{"compound": "Mn₃RhSc₂", "space_group": "P6₃/mmc, hexagonal", "method": "r²SCAN", "remark": "metallic, and in good metals electrons carry most of the heat", "Pugh ratio (K/G)": 1.64, "longitudinal elastic wave velocity (vl) [km s⁻¹]": 5.29, "transverse sound velocity [km s⁻¹]": 3.07, "mean acoustic wave velocity [km s⁻¹]": 3.40, "TD [K]": 398, "κph,min [W m-1 K-1]": 0.98}
{"compound": "InMg₈Pd₂", "space_group": "C2/m, monoclinic", "method": "r²SCAN", "remark": "metallic, and in good metals electrons carry most of the heat", "Pugh ratio (K/G)": 2.03, "longitudinal elastic wave velocity (vl) [km s⁻¹]": 4.72, "transverse sound velocity [km s⁻¹]": 2.57, "mean acoustic wave velocity [km s⁻¹]": 2.87, "TD [K]": 316, "κph,min [W m-1 K-1]": 0.75}
{"compound": "γ-Ti3O5", "space_group": "C2/c", "method": "r2SCAN+U", "Pugh ratio (K/G)": 2.20, "longitudinal elastic wave velocity (vl) [km s⁻¹]": 8.50, "transverse sound velocity [km s⁻¹]": 4.52, "mean acoustic wave velocity [km s⁻¹]": 5.05, "TD [K]": 678, "κph,min [W m-1 K-1]": 2.0}
{"compound": "CoGaSn", "space_group": "I4/mmm, tetragonal", "method": "r²SCAN", "remark": "metallic, and in good metals electrons carry most of the heat", "Pugh ratio (K/G)": 1.86, "longitudinal elastic wave velocity (vl) [km s⁻¹]": 4.65, "transverse sound velocity [km s⁻¹]": 2.60, "mean acoustic wave velocity [km s⁻¹]": 2.89, "TD [K]": 342, "κph,min [W m-1 K-1]": 0.86}